First-principles data

Within PET-OMat-S (machine-learned potential), the (100) facet of PtRh2V in #40 (4.3-Å-thick slab) is found to have an E_surf of 1.9 J m⁻².
The (010) facet of Al2Ga2PSb3 in #8 (6.3-Å-thick slab) was studied in PET-MAD-S 1.6 (machine-learned potential), where its E_surf equals 0.7 J m⁻².
The (100) facet of K2CN2 in #12 (5.4-Å-thick slab) was studied in HSE, where its E_surf equals 0.2 J m⁻².
Within r²SCAN, the (110) surface of LaNbO4 in Cmc21 (7.6 Å film) is found to have an E_surf of 0.9 J m⁻².
The (311) facet of L12 Al3Yb (7.6-Å-thick slab) was studied in r2SCAN+D3(BJ)+SOC (remark: doubtful: it includes the strain energy of another functional's geometry), where its E_surf equals 1.7 J m⁻².
Within PET-OMat-S (machine-learned potential), the (100) surface of CaMgPt2Al in I-4m2 (10.2 Å film) is found to have an E_surf of 1.0 J m⁻².
The (100) surface of AuAgIn in P4/nmm (8.9 Å film) was studied in DFT-LDA (remark: doubtful: it includes the strain energy of another functional's geometry), where its E_surf equals 1.1 J m⁻².
Within PET-OMat-S (machine-learned potential), the (11-20) facet of Cu2YLaSi2 in #164 (8.3-Å-thick slab) (remark: doubtful: the cells may differ in a second way, such as a distortion that only some of them made, so their differences needn't come from the stated change) is found to have an E_surf of 1.3 J m⁻².
Within r²SCAN, the (110) facet of ScY2Mg3 in #123 (10.4-Å-thick slab) is found to have an E_surf of 1.1 J m⁻².
The (110) surface of ZrV4Ru5 in P4/mmm (6.3 Å film) was studied in GGA-PBEsol, where its E_surf equals 2.7 J m⁻².
Within PET-OMat-S (machine-learned potential), the (110) facet of Zn5AuPd4 in #123 (4.1-Å-thick slab) is found to have an E_surf of 1.1 J m⁻².
The (100) facet of β-Cu4Ti (6.7-Å-thick slab) was studied in HSE (remark: doubtful: it includes the strain energy of another functional's geometry), where its E_surf equals 1.8 J m⁻².
Within r2SCAN+D3(BJ)-ATM, the (110) facet of NbTi2CN2 in #139 (8.6-Å-thick slab) is found to have an E_surf of 1.7 J m⁻².
Within DFT-LDA, the (100) facet of PdMgSr in #62 (15.0-Å-thick slab) (remark: doubtful: it includes the strain energy of another functional's geometry) is found to have an E_surf of 1.0 J m⁻².
The (100) facet of Ga2Ag2Ca in #129 (4.3-Å-thick slab) was studied in HSE (remark: doubtful: it includes the strain energy of another functional's geometry), where its E_surf equals 0.8 J m⁻².
Within r²SCAN, the (110) facet of AuCa2N in #63 (3.4-Å-thick slab) is found to have an E_surf of 0.9 J m⁻².
The (101) facet of Cu4HfY in #123 (9.3-Å-thick slab) was studied in HSE12s (remark: doubtful: it includes the strain energy of another functional's geometry), where its E_surf equals 1.8 J m⁻².
Within GGA-PBEsol, the (110) facet of Ni2CoFe2Mn in #123 (3.4-Å-thick slab) is found to have an E_surf of 2.6 J m⁻².
Within MACE-MPA-0 (machine-learned potential), the (010) facet of CuBaSbSe3 in #11 (4.1-Å-thick slab) is found to have an E_surf of 0.3 J m⁻².
The (100) facet of ZrSbSe in #71 (5.6-Å-thick slab) was studied in r²SCAN, where its E_surf equals 1.0 J m⁻².
Within r2SCAN+rVV10, the (110) facet of Nb8Ge in #69 (8.3-Å-thick slab) is found to have an E_surf of 2.5 J m⁻².
Within vdW-DF2, the (100) facet of GaIn4P4As in #119 (4.1-Å-thick slab) (remark: doubtful: it includes the strain energy of another functional's geometry) is found to have an E_surf of 0.5 J m⁻².
The (100) facet of Zn2Cd3SeTe4 in #44 (8.8-Å-thick slab) was studied in r2SCAN+SOC (remark: doubtful: it includes the strain energy of another functional's geometry), where its E_surf equals 0.3 J m⁻².
Within HSEsol, the (110) surface of W5Mo4 in I4/mmm (13.3 Å film) (remark: doubtful: it includes the strain energy of another functional's geometry) is found to have an E_surf of 3.7 J m⁻².
The (110) facet of MnCrVTi in #216 (4.1-Å-thick slab) was studied in GGA-PBEsol, where its E_surf equals 2.8 J m⁻².
Within HSE, the (110) facet of Al5Pt4Rh in #83 (14.3-Å-thick slab) (remark: doubtful: it includes the strain energy of another functional's geometry) is found to have an E_surf of 1.8 J m⁻².
Within GGA-PBEsol, the (100) facet of Al4GaN2P3 in #119 (3.6-Å-thick slab) is found to have an E_surf of 0.8 J m⁻².
Within GGA-PBEsol, the (010) surface of Sr3NiAu in C2/m (8.2 Å film) is found to have an E_surf of 0.6 J m⁻².
The (110) surface of GeTe2 in I-42d (10.3 Å film) was studied in HSE12 (remark: doubtful: it includes the strain energy of another functional's geometry), where its E_surf equals 0.4 J m⁻².
The (10-10) facet of Sn3NiRh2La3 in #189 (12.9-Å-thick slab) was studied in DFT-LDA (remark: doubtful: it includes the strain energy of another functional's geometry), where its E_surf equals 1.3 J m⁻².
Within GGA-PBEsol, the (110) facet of AgNiCo2 in #99 (3.7-Å-thick slab) is found to have an E_surf of 2.0 J m⁻².
The (10-10) facet of NaClF2 in #166 (8.6-Å-thick slab) was studied in HSE (remark: doubtful: it includes the strain energy of another functional's geometry), where its E_surf equals 0.3 J m⁻².